Calculated properties

WNbS4, 2D sheet; r2SCAN; density of states within about 0.4 eV of the Fermi level 0.402 states/eV per atom